Simulation summary

Q: What does r2SCAN+rVV10 give for Cs3Sn2GeBr9 (P-3m1)?
A: The mean Cs Bader volume is 42.1 Å^3, the mean Sn Bader volume is 21.6 Å^3, the mean Ge Bader volume is 16.9 Å^3 and the mean Br Bader volume is 40.0 Å^3.

Q: What does r2SCAN give for Ag₃Te₂Se (Immm)?
A: The mean Ag Bader volume is 18.9 Å^3, the mean Te Bader volume is 29.1 Å^3 and the mean Se Bader volume is 24.9 Å^3.

Q: What does r2SCAN give for Sr2MnRh4As3 (P-4m2)?
A: The mean Sr Bader volume is 17.1 Å^3, the mean Mn Bader volume is 13.0 Å^3, the mean Rh Bader volume is 20.0 Å^3 and the mean As Bader volume is 19.2 Å^3.

Task: estimate the r2SCAN result for Cu₉CaSr₂ (R3̄m).
Answer: mean Sr Bader volume 17.9 Å^3, mean Ca Bader volume 13.6 Å^3 and mean Cu Bader volume 16.9 Å^3

Task: estimate the r2SCAN result for In₄Pt₂Gd₅ (Pbam).
Answer: mean Gd Bader volume 19.4 Å^3, mean Pt Bader volume 27.6 Å^3 and mean In Bader volume 30.3 Å^3

Q: What does r2SCAN+rVV10 give for AuSbSe (Pmn2₁)?
A: The mean Au Bader volume is 24.0 Å^3, the mean Sb Bader volume is 25.7 Å^3 and the mean Se Bader volume is 27.1 Å^3.

Task: estimate the r2SCAN result for RbKPb2F6 (Amm2).
Answer: mean Rb Bader volume 27.5 Å^3, mean K Bader volume 21.1 Å^3, mean Pb Bader volume 23.8 Å^3 and mean F Bader volume 17.4 Å^3

Q: What does r2SCAN give for Re₂LiCsO₈ (P3̄m1)?
A: The mean Cs Bader volume is 34.7 Å^3, the mean Li Bader volume is 3.1 Å^3, the mean Re Bader volume is 12.4 Å^3 and the mean O Bader volume is 18.8 Å^3.

Task: estimate the r2SCAN result for InRhTb (P6̄2m).
Answer: mean Tb Bader volume 17.3 Å^3, mean Rh Bader volume 24.5 Å^3 and mean In Bader volume 21.6 Å^3

Q: What does r2SCAN+U give for SrBi4Fe4TiO15 (Cm)?
A: The mean Sr Bader volume is 16.7 Å^3, the mean Bi Bader volume is 19.3 Å^3, the mean Fe Bader volume is 8.4 Å^3, the mean Ti Bader volume is 7.4 Å^3 and the mean O Bader volume is 13.6 Å^3.

Task: estimate the r2SCAN result for Sn₁₂Cu₄Sr (Im3̄).
Answer: mean Sr Bader volume 20.6 Å^3, mean Cu Bader volume 16.5 Å^3 and mean Sn Bader volume 27.1 Å^3

Q: What does r2SCAN give for SnP₂O₇ (P2₁/c)?
A: The mean Sn Bader volume is 9.3 Å^3, the mean P Bader volume is 2.7 Å^3 and the mean O Bader volume is 16.3 Å^3.

Q: What does r2SCAN give for IrRh₅Fe₆ (Immm)?
A: The mean Fe Bader volume is 10.1 Å^3, the mean Rh Bader volume is 16.4 Å^3 and the mean Ir Bader volume is 18.6 Å^3.

Q: What does r2SCAN give for La3AuGe2 (Pnma)?
A: The mean La Bader volume is 26.0 Å^3, the mean Au Bader volume is 27.1 Å^3 and the mean Ge Bader volume is 31.4 Å^3.

Task: estimate the r2SCAN result for Ti₂Am₂O₇ (Cmc2₁).
Answer: mean Am Bader volume 17.1 Å^3, mean Ti Bader volume 6.8 Å^3 and mean O Bader volume 12.3 Å^3

Task: estimate the r2SCAN+U result for Na3FeO4 (P2/c).
Answer: mean Na Bader volume 7.8 Å^3, mean Fe Bader volume 6.6 Å^3 and mean O Bader volume 14.4 Å^3

Task: estimate the r2SCAN result for SrIrAl (Pbcm).
Answer: mean Sr Bader volume 19.9 Å^3, mean Ir Bader volume 36.4 Å^3 and mean Al Bader volume 10.3 Å^3

Task: estimate the r2SCAN result for In₂Y₆N (Fm3̄m).
Answer: mean Y Bader volume 19.8 Å^3, mean In Bader volume 44.7 Å^3 and mean N Bader volume 15.5 Å^3

Task: estimate the r2SCAN+rVV10 result for K₅OBr₂Cl (Immm).
Answer: mean K Bader volume 22.2 Å^3, mean O Bader volume 19.2 Å^3, mean Br Bader volume 46.8 Å^3 and mean Cl Bader volume 45.9 Å^3

Task: estimate the r2SCAN result for Al₂NiNb₃N (Fd3̄m).
Answer: mean Nb Bader volume 15.1 Å^3, mean Ni Bader volume 20.8 Å^3, mean Al Bader volume 10.2 Å^3 and mean N Bader volume 9.8 Å^3

Q: What does r2SCAN+rVV10 give for Ag₃Ba₂LiSb₄ (P4̄m2)?
A: The mean Li Bader volume is 3.9 Å^3, the mean Ba Bader volume is 28.0 Å^3, the mean Ag Bader volume is 23.2 Å^3 and the mean Sb Bader volume is 34.4 Å^3.

Task: estimate the r2SCAN result for AgRhSr₂ (P2₁/m).
Answer: mean Sr Bader volume 21.6 Å^3, mean Rh Bader volume 35.9 Å^3 and mean Ag Bader volume 33.1 Å^3

Task: estimate the r2SCAN+rVV10 result for C₈H₁₈N₃OP (P1̄).
Answer: mean C Bader volume 9.2 Å^3, mean H Bader volume 6.4 Å^3, mean P Bader volume 3.3 Å^3, mean O Bader volume 17.4 Å^3 and mean N Bader volume 15.5 Å^3

Q: What does r2SCAN+rVV10 give for C₁₆H₁₂BrNO₅S (P1̄)?
A: The mean C Bader volume is 10.0 Å^3, the mean H Bader volume is 6.3 Å^3, the mean O Bader volume is 17.0 Å^3, the mean N Bader volume is 11.5 Å^3, the mean S Bader volume is 5.7 Å^3 and the mean Br Bader volume is 34.7 Å^3.